First-principles data

- Y6PO12 (R-3, No. 148): HSE06 energy of formation -3.23 eV/atom
- SrZnSn3 (I4mm, No. 107): rVV10 (remark: doubtful: it includes the strain energy of another functional's geometry) energy of formation -0.25 eV/atom
- AgGaP2S6 (C2, No. 5): HSE06+D3(BJ) bulk modulus 39 GPa
- In4GaP3As2 (R3m, No. 160), +1.5% uniaxial strain along [11-20]: GFN1-xTB (tight binding) energy relative to the unstrained cell 0.979 meV/atom, uniaxial stress, positive in tension 0.845 GPa